Computed values

CuO2Sn [Imma, orthorhombic]; rVV10 (remark: not the ground state); net spin moment: 0.18 μB/atom
LaCuAl [P-6m2]; rev-vdW-DF2; heat of formation: -0.33 eV/atom
In4SbSe3 [I4/mmm, tetragonal], under biaxial strain of -1% in the (001) plane; GGA-PBEsol; calculated energy gap: 0.00 eV
Cr3Hf2N7Ti2 [R3m, rhombohedral], under 3 GPa; r²SCAN (remark: doubtful); electronic density of states near the Fermi level (within about 0.4 eV): 0.270 states/eV per atom; near-EF spin polarization: -34.89 %; highest spin moment of any atom: 2.441 μB
NdPd2Sn2 [I4/mmm], -3% uniaxial strain along [100], other dimensions held; HLE17; net spin moment: 0.87 μB/atom
Fe3Rh2 [P4/mmm, tetragonal]; GGA-PBEsol; electronic density of states near the Fermi level (within about 0.2 eV): 0.867 states/eV per atom; near-EF spin polarization: -55.35 %; shear modulus (VRH average): 92.89 GPa; modulus of elasticity (Hill average): 243.9 GPa; elastic stiffness coefficient c11: 294.6 GPa; elastic stiffness coefficient c12: 171.3 GPa
KNaSr2Cl6 [R3], +0.75% uniaxial strain along [11-20]; PBEsol+D3(BJ); effective mass of electrons: 0.43 mₑ
Co2Pd3RuSi3 [Amm2, orthorhombic]; GGA-PBEsol; electronic density of states near the Fermi level (within about 0.2 eV): 0.883 states/eV per atom; near-EF spin polarization: -35.34 %; shear modulus (VRH average): 65.96 GPa; modulus of elasticity (Hill average): 179.2 GPa; highest spin moment of any atom: 0.539 μB; Poisson's ratio (Hill): 0.359